According to SG4, Zn4GaGe [Pmmm] has a density of states within about 0.2 eV of the Fermi energy of 0.307 states/eV per atom.

At the DFT-r2SCAN level, TiW2Pt [Ama2] shows a density of states within about 0.2 eV of the Fermi energy of 0.871 states/eV per atom.